Within AM05, platinum on the silver site (PtAg) in tetragonal Au5Ag [P4/mmm, no. 123] (sublattice concentration 1/4) (remark: doubtful: it includes the strain energy of another functional's geometry) is found to have a ΔE_sub of 0.18 eV.
Ra substituting for K (site 2 of 2) in K2NaSbCl6 [R3] (1 in 8) was studied in OFR2 (remark: doubtful: it includes the strain energy of another functional's geometry), where its ΔE_sub equals -0.49 eV.
Aluminum on the nickel site (AlNi) in orthorhombic NiSi (nickel monosilicide) [Pmmn, no. 59] (sublattice concentration 1/16) was studied in DFT-HSE06, where its ΔE_sub equals 2.71 eV.
Within DFT-PBEsol, silver on the palladium site (AgPd) in orthorhombic MnFe5PtPd [Amm2, no. 38] (sublattice concentration 1/4) (remark: doubtful: it relaxed to a cell whose proportions differ from the given one's by over 8%) is found to have a ΔE_sub of 1.13 eV.
Within DFT-HSE06, Ca substituting for Ba (7-fold site) in orthorhombic Ba2SiO4 [Pnma] (1 in 8) (remark: doubtful: it includes the strain energy of another functional's geometry) is found to have a ΔE_sub of 0.03 eV.
Within DFT-HSE06, arsenic on the oxygen site (AsO) (4-fold site) in güggenite (MgCu2O3) (sublattice concentration 1/24) is found to have a ΔE_sub of 4.72 eV.
Ti substituting for V in V2NbMoS8 [Imm2] (1 in 4) was studied in PET-OMat-S (machine-learned potential) (remark: doubtful: it includes the strain energy of another functional's geometry), where its ΔE_sub equals -0.64 eV.
Cesium on the barium site (CsBa) (14-fold site) in hexagonal Ba5Bi3 [P6_3/mcm, no. 193] (sublattice concentration 1/20) was studied in PET-OMAD-S (machine-learned potential), where its ΔE_sub equals 0.31 eV.
Phosphorus on the selenium site (PSe) (site 5 of 5) in trigonal HfPt2SSe5 [P3m1, no. 156] (sublattice concentration 1/20) was studied in rVV10, where its ΔE_sub equals 1.43 eV.
Within DFT-PBEsol, lead on the lithium site (PbLi) in rhombohedral LiUO3 [R3c, no. 161] (sublattice concentration 1/8) is found to have a ΔE_sub of 3.97 eV.
Cadmium on the magnesium site (CdMg) in tetragonal Mg2Pt9Sb [P4/mmm, no. 123] (sublattice concentration 1/8) was studied in DFT-HSE06, where its ΔE_sub equals 1.68 eV.
Ag substituting for V in Mg2VO4 [Fd-3m] (1 in 4) was studied in DFT-HSE06 (remark: doubtful), where its ΔE_sub equals 8.82 eV.
Within AM05, Li substituting for Pd in Pd2Cu3 [C2/m] (1 in 12) (remark: doubtful: it includes the strain energy of another functional's geometry) is found to have a ΔE_sub of -0.16 eV.
Sb substituting for S in Mg4STe3 [Pmn21] (1 in 4) was studied in DFT-r2SCAN, where its ΔE_sub equals 3.75 eV.
Within SevenNet-l3i5 (machine-learned potential), indium on the copper site (InCu) in cubic Cu3AsS4 [P-43m, no. 215] (sublattice concentration 1/12) is found to have a ΔE_sub of -0.69 eV.
Cu substituting for Cd (site 1 of 3) in Cd3HgZnS5 [P1] (1 in 9) was studied in TM (remark: doubtful: it includes the strain energy of another functional's geometry), where its ΔE_sub equals 1.48 eV.
Sulfur on the vanadium site (S_V) (site 2 of 3) in trigonal Ba5V5O14 [P-3m1, no. 164] (sublattice concentration 1/5) was studied in mBEEF (remark: doubtful: it includes the strain energy of another functional's geometry), where its ΔE_sub equals 5.40 eV.
Strontium on the magnesium site (SrMg) in monoclinic Ca2MgRuO6 [C2/m, no. 12] (sublattice concentration 1/4) was studied in DFT-r2SCAN (remark: doubtful), where its ΔE_sub equals 1.56 eV.
Within SevenNet-l3i5 (machine-learned potential), silver on the copper site (AgCu) in tetragonal TiCuAl [I4mm, no. 107] (sublattice concentration 1/9) is found to have a ΔE_sub of 0.61 eV.
Within DFT-r2SCAN, Pb substituting for Ba (6-fold site) in Ba3MoO6 [C2/m] (1 in 12) is found to have a ΔE_sub of 3.56 eV.
Nitrogen on the oxygen site (NO) in rhombohedral ScCuOS [R-3m, no. 166] (sublattice concentration 1/8) was studied in DFT-PBEsol, where its ΔE_sub equals 3.71 eV.
Within PET-OMAD-S (machine-learned potential), Pd substituting for Rh (next to 11 Nb and 3 Rh) in Nb13Rh3 [Amm2] (1 in 6) is found to have a ΔE_sub of 0.31 eV.
Within SCAN+rVV10, germanium on the carbon site (GeC) in hexagonal LaCo3CuC [P6/mmm, no. 191] (sublattice concentration 1/6) (remark: doubtful: it includes the strain energy of another functional's geometry) is found to have a ΔE_sub of 1.43 eV.
Lead on the antimony site (PbSb) in cubic MgNi2Sb [Fm-3m, no. 225] (sublattice concentration 1/8) was studied in PET-MAD-S 1.6 (machine-learned potential), where its ΔE_sub equals 0.82 eV.
Tellurium on the bismuth site (TeBi) (site 2 of 2) in triclinic BaBiO3 (barium bismuthate) [P-1, no. 2] (sublattice concentration 1/6) was studied in PET-OMAD-S (machine-learned potential), where its ΔE_sub equals -0.23 eV.
Cd substituting for Bi in BiInS3 [Pnma] (1 in 8) was studied in DFT-PBEsol, where its ΔE_sub equals 1.18 eV.
I substituting for Te (site 4 of 6) in Ge3Bi2Te6 [Cm] (1 in 18) was studied in SG4 (remark: doubtful: it includes the strain energy of another functional's geometry), where its ΔE_sub equals 0.18 eV.
Within DFT-HSE06, zinc on the platinum site (ZnPt) (next to 2 Pt, 4 Si, 4 Ti and 2 Zr) in orthorhombic ZrTiPt2Si2 [Pmc2_1, no. 26] (sublattice concentration 1/8) is found to have a ΔE_sub of 2.51 eV.
Within optB88-vdW, strontium on the cadmium site (SrCd) in NaCl-type cadmium sulfide (sublattice concentration 1/16) is found to have a ΔE_sub of -3.27 eV.
Within DFT-HSE06, zirconium on the tantalum site (ZrTa) (site 2 of 3) in rhombohedral TiTa5C3 [R3, no. 146] (sublattice concentration 1/20) is found to have a ΔE_sub of 0.60 eV.
Zinc on the silver site (Zn_Ag) in hexagonal Ag2V3S6Te [P-62m, no. 189] (sublattice concentration 1/6) was studied in PET-OMAD-S (machine-learned potential), where its ΔE_sub equals -0.03 eV.
Within PET-MAD-S 1.6 (machine-learned potential), aluminum on the zinc site (AlZn) (site 3 of 3) in monoclinic SrZn3 [C2/m, no. 12] (sublattice concentration 1/27) is found to have a ΔE_sub of -0.12 eV.